r²SCAN gives Zn2GaPN4 (space group I-4) a percent change of axes for 1 percent of volume (a) of 0.34 and a percent change of axes for 1 percent of volume (c) of 0.32.
r²SCAN gives Hg (space group P6/mmm) a percent change of axes for 1 percent of volume (a) of 0.31 and a percent change of axes for 1 percent of volume (c) of 0.38.
r²SCAN gives GdGa6 (space group No. 125) a percent change of axes for 1 percent of volume (a) of 0.40 and a percent change of axes for 1 percent of volume (c) of 0.20.
r²SCAN predicts that Ba2Cu2AlF12 (space group P-1) has a percent change of axes for 1 percent of volume (a) of 0.31, a percent change of axes for 1 percent of volume (b) of 0.18 and a percent change of axes for 1 percent of volume (c) of 0.49.
r²SCAN gives CuSO4 (space group Pnma) a percent change of axes for 1 percent of volume (a) of 0.05, a percent change of axes for 1 percent of volume (b) of 0.43 and a percent change of axes for 1 percent of volume (c) of 0.52.
r²SCAN predicts that hexagonal VSi2 has a percent change of axes for 1 percent of volume (a) of 0.36 and a percent change of axes for 1 percent of volume (c) of 0.28.
r²SCAN gives LaGaZrO5 (space group C2/c) a percent change of axes for 1 percent of volume (a) of 0.58, a percent change of axes for 1 percent of volume (b) of 0.12 and a percent change of axes for 1 percent of volume (c) of 0.50.
r²SCAN predicts that tau4-FeAl3Si2 (space group No. 60) has a percent change of axes for 1 percent of volume (a) of 0.34, a percent change of axes for 1 percent of volume (b) of 0.34 and a percent change of axes for 1 percent of volume (c) of 0.32.
r2SCAN+U gives delafossite AgFeO2 (space group R-3m) a percent change of axes for 1 percent of volume (a) of 0.42 and a percent change of axes for 1 percent of volume (c) of 0.16.
r²SCAN predicts that SrNb2F11 (space group No. 72) has a percent change of axes for 1 percent of volume (a) of 0.15, a percent change of axes for 1 percent of volume (b) of 0.12 and a percent change of axes for 1 percent of volume (c) of 0.73.
r²SCAN predicts that LiCoAs (space group No. 129) (remark: In frozen waves, with the same functional and other k-points, the mode nearest to the one at 290 cm⁻¹ lies at 277, so that frequency is doubtful) has a percent change of axes for 1 percent of volume (a) of 0.30 and a percent change of axes for 1 percent of volume (c) of 0.39.
r²SCAN predicts that ZnPdPt2O6 (space group No. 65) has a percent change of axes for 1 percent of volume (a) of 0.36, a percent change of axes for 1 percent of volume (b) of 0.30 and a percent change of axes for 1 percent of volume (c) of 0.34.
r2SCAN+rVV10 gives ordered W0.5Mo0.5Se2 (space group No. 35) a percent change of axes for 1 percent of volume (a) of 0.08, a percent change of axes for 1 percent of volume (b) of 0.79 and a percent change of axes for 1 percent of volume (c) of 0.13.
r2SCAN+rVV10 gives V2O5 (space group No. 63) a percent change of axes for 1 percent of volume (a) of 0.01, a percent change of axes for 1 percent of volume (b) of 0.90 and a percent change of axes for 1 percent of volume (c) of 0.09.
r2SCAN+U gives AlV2O4 (space group No. 141) (remark: In frozen waves, with the same functional and other k-points, the mode nearest to the one at 254i cm⁻¹ lies at 235i, so that frequency is doubtful; In frozen waves, with the same functional and other k-points, the mode nearest to the one at 187i cm⁻¹ lies at 158i, so that frequency is doubtful) a percent change of axes for 1 percent of volume (a) of 0.33 and a percent change of axes for 1 percent of volume (c) of 0.35.
r²SCAN gives Cu2As2O7 (space group No. 12) a percent change of axes for 1 percent of volume (a) of 0.77, a percent change of axes for 1 percent of volume (b) of 0.13 and a percent change of axes for 1 percent of volume (c) of 0.33.
r2SCAN+U predicts that YMoO3 (space group Pnma) has a percent change of axes for 1 percent of volume (a) of 0.13, a percent change of axes for 1 percent of volume (b) of 0.50 and a percent change of axes for 1 percent of volume (c) of 0.37.
r2SCAN+rVV10 gives BS2 (space group No. 14) a percent change of axes for 1 percent of volume (a) of 0.36, a percent change of axes for 1 percent of volume (b) of 0.08 and a percent change of axes for 1 percent of volume (c) of 0.55.
r2SCAN+U predicts that ZnNi4O5 (space group No. 71) has a percent change of axes for 1 percent of volume (a) of 0.33, a percent change of axes for 1 percent of volume (b) of 0.33 and a percent change of axes for 1 percent of volume (c) of 0.34.
r²SCAN predicts that Sc3RhC4 (space group Immm) has a percent change of axes for 1 percent of volume (a) of 0.47, a percent change of axes for 1 percent of volume (b) of 0.22 and a percent change of axes for 1 percent of volume (c) of 0.31.
r²SCAN predicts that SrTiN2 (space group No. 129) has a percent change of axes for 1 percent of volume (a) of 0.26 and a percent change of axes for 1 percent of volume (c) of 0.47.
r²SCAN predicts that AgGeF5 (space group No. 15) has a percent change of axes for 1 percent of volume (a) of 0.22, a percent change of axes for 1 percent of volume (b) of 0.75 and a percent change of axes for 1 percent of volume (c) of 0.10.
r²SCAN predicts that DyZn2 (space group No. 74) has a percent change of axes for 1 percent of volume (a) of 0.27, a percent change of axes for 1 percent of volume (b) of 0.36 and a percent change of axes for 1 percent of volume (c) of 0.37.
r²SCAN predicts that ordered CuIn0.5Ga0.5S2 (space group No. 121) has a percent change of axes for 1 percent of volume (a) of 0.31 and a percent change of axes for 1 percent of volume (c) of 0.37.
r²SCAN gives Ba3(PO4)2 (space group R-3m) a percent change of axes for 1 percent of volume (a) of 0.33 and a percent change of axes for 1 percent of volume (c) of 0.34.
r²SCAN predicts that CaZn3O4 (space group No. 8) has a percent change of axes for 1 percent of volume (a) of 0.39, a percent change of axes for 1 percent of volume (b) of 0.28 and a percent change of axes for 1 percent of volume (c) of 0.40.
r²SCAN gives Rb2GeF6 (space group No. 164) a percent change of axes for 1 percent of volume (a) of 0.26 and a percent change of axes for 1 percent of volume (c) of 0.48.
r²SCAN gives L10 MnIr a percent change of axes for 1 percent of volume (a) of 0.33 and a percent change of axes for 1 percent of volume (c) of 0.34.
r2SCAN+rVV10 predicts that ordered HgTe0.25Se0.25S0.5 (space group No. 121) has a percent change of axes for 1 percent of volume (a) of 0.33 and a percent change of axes for 1 percent of volume (c) of 0.34.
r2SCAN+U predicts that BaNiTeO6 (space group No. 149) has a percent change of axes for 1 percent of volume (a) of 0.24 and a percent change of axes for 1 percent of volume (c) of 0.53.
r2SCAN+rVV10 gives laitakarite (Bi4Se3) (space group No. 166) a percent change of axes for 1 percent of volume (a) of 0.14 and a percent change of axes for 1 percent of volume (c) of 0.72.
r²SCAN gives Ca2Sn3O8 (space group P63mc) a percent change of axes for 1 percent of volume (a) of 0.17 and a percent change of axes for 1 percent of volume (c) of 0.65.